Calculated properties

According to r2SCAN meta-GGA, OPtZr₃ in Cmcm has a ρλ along the worst axis of 22.2 ×10⁻¹⁶ Ω m².

At the r2SCAN meta-GGA level, Pd₅TeTl in P4/mmm shows a ρλ along the worst axis of 20.2 ×10⁻¹⁶ Ω m².

At the r2SCAN meta-GGA level, Ca2Ni2Ge3 in Cmcm shows a ρλ along the worst axis of 38.0 ×10⁻¹⁶ Ω m².

According to r2SCAN meta-GGA, Ni₁₂Ti₃Zr in P4/mmm has a ρλ along the worst axis of 72.6 ×10⁻¹⁶ Ω m².

At the r2SCAN meta-GGA level, Al₇Ca₃Cu₂ in R-3m shows a ρλ along the worst axis of 24.8 ×10⁻¹⁶ Ω m².

At the r2SCAN meta-GGA level, Al₉MgSc₂ in P4/mmm shows a ρλ along the worst axis of 14.6 ×10⁻¹⁶ Ω m².

According to r2SCAN meta-GGA, FeMnP₂ in P2₁/m has a ρλ along the worst axis of 49.3 ×10⁻¹⁶ Ω m².

According to r2SCAN meta-GGA, La4TaN5 in I4 has a ρλ along the worst axis of 26.1 ×10⁻¹⁶ Ω m².

According to r2SCAN meta-GGA, Ga₂InMg₂ in P4/mbm has a ρλ along the worst axis of 11.0 ×10⁻¹⁶ Ω m².

According to r2SCAN meta-GGA, Au₅GaIn₄ in P1 has a ρλ along the worst axis of 13.5 ×10⁻¹⁶ Ω m².

At the r2SCAN+rVV10 level, Sn3SbTe2 in Immm shows a ρλ along the worst axis of 22.5 ×10⁻¹⁶ Ω m².

According to r2SCAN meta-GGA, NiPt₂ in Pnma has a ρλ along the worst axis of 15.6 ×10⁻¹⁶ Ω m² and a spin polarisation of the current of 25 %.

According to r2SCAN meta-GGA, Co₃Sc₂Zn in P6₃/mmc has a ρλ along the worst axis of 20.4 ×10⁻¹⁶ Ω m² and a spin polarisation of the current of 44 %.

According to r2SCAN meta-GGA, BaSrAl in I4mm has a ρλ along the worst axis of 41.3 ×10⁻¹⁶ Ω m² and a spin polarisation of the current of 2 %.

At the r2SCAN meta-GGA level, Nd2Ni12P7 in P-6 shows a ρλ along the worst axis of 56.3 ×10⁻¹⁶ Ω m².

At the r2SCAN meta-GGA level, MgHf2Mo in P4/mmm shows a ρλ along the worst axis of 20.0 ×10⁻¹⁶ Ω m².

According to r2SCAN meta-GGA, Rh₃V₁₃ in Amm2 has a ρλ along the worst axis of 11.9 ×10⁻¹⁶ Ω m².

According to r2SCAN meta-GGA, Ni₆TaZn in P4/mmm has a ρλ along the worst axis of 25.9 ×10⁻¹⁶ Ω m² and a spin polarisation of the current of 0.0 %.

According to r2SCAN+rVV10, CrTe₈Ti₄ in C2/m has a ρλ along the worst axis of 136 ×10⁻¹⁶ Ω m² and a spin polarisation of the current of 78 %.

According to r2SCAN meta-GGA, BaPtCuZn in R3m has a ρλ along the worst axis of 40.4 ×10⁻¹⁶ Ω m².

At the r2SCAN meta-GGA level, Co₃GeZr₄ in Pm shows a ρλ along the worst axis of 32.4 ×10⁻¹⁶ Ω m² and a spin polarisation of the current of 6 %.

At the r2SCAN meta-GGA level, Al₄Ru₅Si in P4/mmm shows a ρλ along the worst axis of 9.20 ×10⁻¹⁶ Ω m².

According to r2SCAN meta-GGA, Ni7Si8 in P2/m has a ρλ along the worst axis of 43.7 ×10⁻¹⁶ Ω m².

At the r2SCAN meta-GGA level, CuFe₄Zn₅ in P4/mmm shows a ρλ along the worst axis of 25.3 ×10⁻¹⁶ Ω m².